Calculated properties

Calculations on VIr7 in Fm-3m with DFT (r2SCAN) yield a unscreened plasma energy of free electrons of 7.53 eV, a plasmonic quality −ε1/ε2 at 633 nm of 0.36, a sunlight absorbed by an opaque piece of 25 %, a daylight through a 10 nm film of 9 % and a mean interband ε2 from 800 to 2500 nm of 73.